DFT results

Within r2SCAN, Al at the Ga position in BaMgZnGa2 [I-4m2, #119] (with 10% aluminum) is found to have an a-axis length of 4.592 angstrom, a cell parameter along the c axis of 11.29 angstrom, an average distance from the dopant site to its 5 nearest neighbors of 2.742 angstrom and a relative variation of the volume per atom of 0.531 %. Within v2-sregTM, a neutral Br self-interstitial in PbBrI [R-3m, #166] (24-site supercell) is found to have a total spin magnetic moment of the cell of 0.986 μ_B and a maximum spin magnetic moment on a single atom of 0.205 μ_B. NbVAs2Te2 [C2/c] was studied in r2SCAN, where its DOS within ~0.4 eV of EF equals 0.431 states/eV per atom, its spin polarisation near the Fermi level equals 40.10 %, its maximum spin magnetic moment on a single atom equals 1.786 μ_B and its alloy formation enthalpy from the Immm parent compounds NbAsTe and VAsTe equals -16.65 meV per atom. Within r²SCAN+D3(BJ), TiPdAu6 [C2/m, #12] is found to have a DOS within ~0.4 eV of EF of 0.552 states/eV per atom. Nb3Au2 [I4/mmm, #139] was studied in PBEsol, where its heat of formation equals -0.19 eV atom⁻¹. ordered In0.25Ga0.75Se0.75S0.25 [Pm, #6] was studied in r²SCAN+D4, where its calculated E_gap equals 1.28 eV. Within r2SCAN, As substituting for N in NiCN2 [Cmcm] (1 in 16) is found to have a total spin magnetic moment of the cell of 0.000 μ_B and a maximum spin magnetic moment on a single atom of 1.549 μ_B. The (100) surface of KMnSb [P4/nmm, #129] (4.5 Å thick film) was studied in r2SCAN (remark: not the ground state), where its total magnetic moment per atom equals 1.45 μ_B/atom. Within HISS, Nb2Ni [P4/nmm, #129] is found to have a calculated E_gap of 0.00 eV. TaTe5 [Cmcm, #63] was studied in r²SCAN+D3(BJ), where its heat of formation equals -0.18 eV atom⁻¹. The (001) surface of SnGe2 [I41/amd, #141] (slab thickness 9.0 Å, H-passivated) was studied in HSE06, where its electron affinity (EA) equals 3.81 eV. Mn2AlSi [P4/mmm, #123] was studied in r²SCAN+rVV10, where its atomic volume equals 11.6 Å³ per atom. The neutral Sc vacancy in Sc3Pd2Al3Si [P31m, #157] (54-site supercell) was studied in r²SCAN+D3(BJ)-ATM, where its DOS within ~0.4 eV of EF equals 0.422 states/eV per atom. ordered SnS0.2Se0.8 [C2/m, #12] was studied in PET-MAD-S 1.6 (machine-learned potential), where its K0 equals 51 GPa. Within HSE06, a sheet of Ge4Se3Te [P21/m] (1 layer) is found to have an electron affinity (EA) of 3.14 eV. Within HSE06, NiAgAl3 [R3m, #160] is found to have a DOS within ~0.4 eV of EF of 0.353 states/eV per atom. Within r2SCAN, the neutral Cu vacancy (8-fold site) in MgCu5 [P6/mmm, #191] (36-site supercell) is found to have an average outward displacement of the defect's nearest neighbors of -0.082 angstrom and a max. displacement of host atoms of 0.133 angstrom. Within PBEsol, the neutral Te vacancy (site 1 of 2) in Sc4BiTe2Se [P2/m, #10] (32-atom simulation cell, with respect to the elemental phases) is found to have a formation enthalpy of 3.41 eV. Within PBEsol, Pb6Te3Se2S [Pmm2] (remark: doubtful: the cell and its end members may not have kept one structure) is found to have an alloy formation enthalpy from the Pmmm parent compounds Pb2TeSe and Pb2TeS of 3.255 meV per atom. ScPbIO6 [P312, #149] was studied in MACE-MPA-0 (machine-learned potential) (remark: without LO-TO splitting), where its highest-frequency Γ mode without LO–TO splitting equals 663 1/cm. Within r2SCAN, the (100) surface of CsPb2F5 [I4/mmm, #139] (7.1 Å thick film) (remark: doubtful: the cell's symmetry or starting geometry may have kept it from a lower structure) is found to have an electron affinity (EA) of 1.94 eV. SrScIn [P4/nmm, #129] was studied in r2SCAN, where its atomic volume equals 32.4 Å³ per atom. Within r2SCAN, melanothallite (Cu2OCl2) is found to have a DOS within ~0.4 eV of EF of 0.681 states/eV per atom. Within r2SCAN, Co at the Li position in CsLiHgSe2 [I-4m2, #119] (1 of 5 replaced) is found to have a substitution energy of 3.22 eV.